Computed values

r2SCAN on HSE06 geometries run on cubic Y2O3 (Ia-3), F on O's site next to N on O's site, charge -1, spin 1/2, about C1 symmetry, nucleus: Y with 5 O at 2.23 to 2.36 Å and 1 F at 2.32 Å, with the most spin (remark: hardly checked against measurements for such a metal; this charge is never the stable one; the orbital term is left out, and may be large; the isotropic part lacks core polarization) finished: isotropic hyperfine constant a of yttrium-89 = -31.4 MHz, axial component b of the ⁸⁹Y hyperfine tensor (where A∥ = a + 2b) = -3.50 MHz